free-standing (112) slab of tetragonal (P42/nmc) Hf0.5Zr0.5O2 with 8 cation layers, indices defined for lattice constants 3.6, 3.6, 5.2 Å, hafnium and zirconium occupying alternate planes, double-sided adsorption with 1 H2O per side in a 37 Å² cell
functional: r²SCAN+rVV10
remark: not checked against measurements; it may have no barrier to the lower form; sensitive to the arrangement of H; only metastable
cation sublattice layer spacing L7–L8 (L1 at the face with the higher vacuum level E_vac): 1.668 Å